| crystal | space group | system | theory | remark | result |
|---|---|---|---|---|---|
| cubic magnesium peroxide | - | carbon atom occupying an oxygen lattice site | r2SCAN with HSE06 band edges | - | photoluminescence linewidth at 300 K for recombination of a conduction-band electron with the defect in charge state -1 0.88 eV |
| MoO2(NO3)2 | P21/c | (100) surface, ending in O over ON | r2SCAN+rVV10 | - | outward shift δz of outer O atoms with respect to mid-slab 0.01 Å |
| Ba3MgIr2O9 | P63/mmc | (10-10) surface, ending in half a plane of Ba2Mg2 over O | DFT (r2SCAN) | - | E_vac − E_F 2.9 eV |
| VZn2BiO6 | No. 2 | vanadium on the zinc site, site 2i at 0.28 0.39 0.67, in the growth that favours it most | r2SCAN with HSE06 band edges | - | defect formation energy of the +3 charge state for E_F at the valence band edge -5.77 eV; defect formation energy of the +2 charge state for E_F at the valence band edge -4.00 eV; defect formation energy of the +1 charge state for E_F at the valence band edge -1.68 eV; defect formation energy of the 0 charge state for E_F at the valence band edge 1.41 eV; defect formation energy of the -1 charge state for E_F at the valence band edge 4.76 eV |
| wurtzite GaN | P63mc | F on N's site next to P on N's site | hybrid DFT (HSE06) | - | metastable double donor level (2+/1+) above E_v 2.53 eV; metastable double donor level (2+/1+) below E_c 0.66 eV; metastable donor level (1+/0) above E_v 2.00 eV; metastable donor level (1+/0) below E_c 1.19 eV |
| Hf3InB | Pm-3m | (100) surface, ending in Hf2B over HfIn and, on the other side, ending in HfIn over Hf2B | DFT (r2SCAN) | - | avg. surface energy γ_s 1.88 J/m2; average of the principal surface stresses (mean of both faces, tension positive) 1.7 N/m |
| PbAgLi2 (100) | No. 216 | terminated by LiPb over LiAg | DFT (r2SCAN) | - | E_vac − E_F 3.9 eV |
| zinc-blende CdTe | F-43m | interstitial Cu | r2SCAN+rVV10 with HSE06 band edges | - | donor level (1+/0) above E_v 1.56 eV; donor level (1+/0) below E_c 0.01 eV |
| C14H14BrNO5 | No. 4 | fluorine atom occupying an oxygen lattice site, site 2a at 0.46 0.91 0.18, in equilibrium with the phases into which the crystal would decompose | r2SCAN+rVV10 with HSE06 band edges | - | formation energy ΔE_f with the Fermi level at the center of the bandgap 0.88 eV |
| CuNbO3 | P21/c | O vacancy, site 4e at 0.25 0.62 0.01, in the growth that favours it most | r2SCAN with HSE06 band edges | further charges may be stable | formation energy ΔE_f with the Fermi level at the center of the bandgap 2.25 eV |
| CuY2Ge6 (001) | No. 38 | terminated by Y over Ge | DFT (r2SCAN) | - | E_vac − E_F 2.4 eV |
| ZnBaAsF | No. 129 | fluorine on the arsenic site | hybrid DFT (HSE06) | further charges may be stable | transition level (2+/0) above E_v 0.53 eV; transition level (2+/0) below E_c 0.47 eV |
| K2PbCr2O8 | R-3m | (0001) surface, ending in K over 3 O | DFT (r2SCAN) | - | surface energy per unit area 0.3 J/m2 |
| alpha-quartz germanium dioxide | - | aluminum atom occupying a germanium lattice site complexed with an aluminum atom occupying a germanium lattice site | hybrid DFT (HSE06) | the host may rearrange around Al_Ge–Al_Ge(0) | association energy (positive = bound) for neutral defects 0.60 eV |
| 4H-silicon carbide | - | strontium atom occupying a carbon lattice site, site 2a at 0 0 0.19 | hybrid DFT (HSE06) | further charges may be stable | transition level (1+/1−) above E_v 2.68 eV; transition level (1+/1−) below E_c 0.46 eV |
| platinum disulfide | No. 186 | - | r2SCAN+rVV10 | - | single-layer electron affinity 4.62 eV; monolayer thickness between outermost atomic centers 2.49 Å; strain ε of the layer when freed from the bulk -0.4 %; interlayer spacing in the crystal 5.35 Å; shortest interatomic distance between layers 3.52 Å |
| ordered Cd0.5Zn0.5Te | No. 122 | tellurium on the zinc site | hybrid DFT (HSE06) | further charges may be stable | double donor level (2+/1+) above E_v 0.21 eV; double donor level (2+/1+) below E_c 1.67 eV; donor level (1+/0) above E_v 0.48 eV; donor level (1+/0) below E_c 1.40 eV; transition level (0/2−) above E_v 1.48 eV; transition level (0/2−) below E_c 0.40 eV |
| C17H15CdNO6 | No. 15 | neutral vacant carbon site, site 8f at 0.12 0.21 0.29, C-rich | r2SCAN+rVV10 | - | formation energy 0.6 eV |
| Al2O3 | - | P migration by the interstitial mechanism, θ-phase, charge +5 | hybrid DFT (HSE06) | r2SCAN's barrier changed by +0.41 eV from the smaller supercell to the larger, so it may not be converged in the cell's size; In r2SCAN a form with the displaced host atom further from the guest, or the host further rearranged, lies up to 0.6 eV below the lowest compact form; r2SCAN's value in the smaller cell, where this and the later corrections are taken, differs from the larger cell's by 0.35 eV; this method missed its lab check | diffusion barrier along [0 1 0] 2.86 eV |
| η-manganese(II) nitride (112) | - | terminated by MnN over Mn | DFT (r2SCAN) | - | E_vac − E_F 3.9 eV |
| BeHgS2 | No. 33 | vacant sulfur site, site 4a at 0.11 0.16 0.6 | r2SCAN with HSE06 band edges | further charges may be stable | ZPL position for hole capture by a center of charge -2 2.39 eV; lattice reorganization energy λ (h⁺ capture, initial q = -2) 0.63 eV; mean phonon energy ħω for hole capture at q = -2 27 meV; classical hole capture barrier (q = -2) 1.22 eV; E_em (radiative h⁺ capture, initial charge -2) 1.76 eV; emission bandwidth at 300 K for hole capture by a center of charge -2 0.45 eV |
| CoGdC (001) | No. 131 | terminated by half a plane of Gd over CoC | DFT (r2SCAN) | - | E_vac − E_F 2.6 eV |
| Ni3PtSi4 | P21/m | (012) surface, ending in 4 Si over Ni3Pt | DFT (r2SCAN) | - | surface energy per unit area 1.6 J/m2 |
| ε-bismuth oxide (110) | No. 56 | terminated by BiO over BiO and 2 O | DFT (r2SCAN) | - | surface energy per unit area 0.2 J/m2 |